YNbO3 (space group Pbcn, #60) / r²SCAN / calculated band-gap energy: 1.7 eV
Sn2O4Se (space group P2_1, #4) / r2SCAN+rVV10 / calculated band-gap energy: 0.4 eV
AgBI4 (space group I-4, #82) / HSE / calculated band-gap energy: 3.8 eV
Ti2PN (space group P4/nmm) / r2SCAN+rVV10 / calculated band-gap energy: 0.0 eV
Th5CdAs4 (space group I4/m, #87) / r2SCAN+rVV10 / calculated band-gap energy: 0.0 eV
LaCu2O4 (space group C2/c, #15) / r2SCAN+U / calculated band-gap energy: 0.4 eV
K2NiF4-type Ca2SiO4 / DD-r2SCANH / calculated band-gap energy: 7.6 eV
Sc2VTe5 (space group C2/m, #12) / HSE06+D3 / calculated band-gap energy: 0.6 eV